Computed values

Within r²SCAN, the (20-21) surface of Ta2Ni3Ga (P63/mmc) is found to have a surface energy of 2.52 J/m2.

The (11-22) surface of In3Sn10Bi3 (P-62m, No. 189) was studied in r²SCAN+rVV10 (remark: perhaps lowered by a distortion), where its surface energy equals 0.43 J/m2.

Within r²SCAN, the (01-15) surface of Sc4SiTe3 (R-3m, No. 166) is found to have a surface energy of 0.66 J/m2.

The (100) surface of CuAu-type NiPt was studied in r²SCAN+rVV10, where its surface energy equals 2.66 J/m2.

Within r²SCAN, the (21-31) surface of DyMgAl (P-62m, No. 189) is found to have a surface energy of 1.27 J/m2.

The (0001) surface of La3MnFeS7 (P6_3, No. 173) was studied in r²SCAN (remark: may be polar), where its surface energy equals 0.76 J/m2.

Within r²SCAN+rVV10, the (11-23) surface of La3BiS6 (R-3, No. 148) is found to have a surface energy of 0.67 J/m2.

Within r²SCAN, the (510) surface of Cd4ZnO5 (Cmc2_1, No. 36) is found to have a surface energy of 0.95 J/m2.